Calculated properties

[PBEsol] LiSiNO (R3m): single-crystal elastic constant C33 = 181.3 GPa, single-crystal elastic constant C44 = 36.17 GPa, polycrystalline Poisson's ratio ν (Hill average) = 0.255, aggregate compressional wave velocity VP = 8.828 km/s, S-wave velocity of the polycrystalline material = 5.060 km/s, Debye temperature ΘD from the average sound velocity = 789.7 K
[HSE06] Al3Cu2Sc (P6/mmm, No. 191): single-crystal elastic constant C33 = 224.5 GPa, single-crystal elastic constant C44 = 81.94 GPa, polycrystalline Poisson's ratio ν (Hill average) = 0.203, aggregate compressional wave velocity VP = 6.853 km/s, S-wave velocity of the polycrystalline material = 4.184 km/s, Debye temperature ΘD from the average sound velocity = 548.2 K
[PBEsol] Hg2MgSe5Zn2 (I-4m2, No. 119): single-crystal elastic constant C33 = 71.73 GPa, single-crystal elastic constant C44 = 26.00 GPa, polycrystalline Poisson's ratio ν (Hill average) = 0.349, aggregate compressional wave velocity VP = 3.603 km/s, S-wave velocity of the polycrystalline material = 1.735 km/s, Debye temperature ΘD from the average sound velocity = 197.1 K
[PBEsol] In2Ga3AsP4 (R3m): single-crystal elastic constant C33 = 149.6 GPa, single-crystal elastic constant C44 = 35.11 GPa, polycrystalline Poisson's ratio ν (Hill average) = 0.266, empirically estimated Vickers hardness = 6.032 GPa, aggregate compressional wave velocity VP = 5.182 km/s, S-wave velocity of the polycrystalline material = 2.925 km/s
[rVV10] Ag2MgS4Sn (P-42m, No. 111): single-crystal elastic constant C33 = 68.69 GPa, single-crystal elastic constant C44 = 18.69 GPa, polycrystalline Poisson's ratio ν (Hill average) = 0.383, aggregate compressional wave velocity VP = 4.195 km/s, S-wave velocity of the polycrystalline material = 1.829 km/s, Debye temperature ΘD from the average sound velocity = 211.6 K
[PBEsol] HfN2Pt2Zr3 (P3m1, No. 156): single-crystal elastic constant C33 = 337.0 GPa, single-crystal elastic constant C44 = 82.93 GPa, polycrystalline Poisson's ratio ν (Hill average) = 0.365, aggregate compressional wave velocity VP = 4.842 km/s, S-wave velocity of the polycrystalline material = 2.232 km/s, Debye temperature ΘD from the average sound velocity = 301.6 K
[PBEsol] ordered W0.5Mo2.5Nb (I4/mmm, No. 139): single-crystal elastic constant C33 = 463.9 GPa, single-crystal elastic constant C44 = 93.52 GPa, polycrystalline Poisson's ratio ν (Hill average) = 0.309, aggregate compressional wave velocity VP = 6.089 km/s, S-wave velocity of the polycrystalline material = 3.199 km/s, Debye temperature ΘD from the average sound velocity = 424.0 K
[PBEsol] Ta5NbC6 (P-62m): single-crystal elastic constant C33 = 546.0 GPa, single-crystal elastic constant C44 = 143.6 GPa, maximum phonon frequency at Γ (simulation cell) = 818.2 cm^-1, polycrystalline Poisson's ratio ν (Hill average) = 0.364, aggregate compressional wave velocity VP = 5.587 km/s, S-wave velocity of the polycrystalline material = 2.586 km/s
[PBEsol] Cu2CdTiS4 (I-42m): single-crystal elastic constant C33 = 100.2 GPa, single-crystal elastic constant C44 = 20.72 GPa, polycrystalline Poisson's ratio ν (Hill average) = 0.397, aggregate compressional wave velocity VP = 4.930 km/s, S-wave velocity of the polycrystalline material = 2.041 km/s, Debye temperature ΘD from the average sound velocity = 255.5 K
[PBEsol] Ag2Ba4CoCuN2 (I4/mmm, No. 139): single-crystal elastic constant C33 = 198.6 GPa, single-crystal elastic constant C44 = 21.03 GPa, polycrystalline Poisson's ratio ν (Hill average) = 0.282, aggregate compressional wave velocity VP = 3.853 km/s, S-wave velocity of the polycrystalline material = 2.122 km/s, Debye temperature ΘD from the average sound velocity = 246.4 K
[PBEsol] NaAgF2 (R-3m): single-crystal elastic constant C33 = 156.5 GPa, single-crystal elastic constant C44 = 1.91 GPa, polycrystalline Poisson's ratio ν (Hill average) = 0.401
[PBEsol] Mg6NZn2 (P4/mmm, No. 123): single-crystal elastic constant C33 = 88.17 GPa, single-crystal elastic constant C44 = 54.41 GPa, polycrystalline Poisson's ratio ν (Hill average) = 0.212, aggregate compressional wave velocity VP = 6.016 km/s, S-wave velocity of the polycrystalline material = 3.635 km/s, Debye temperature ΘD from the average sound velocity = 463.2 K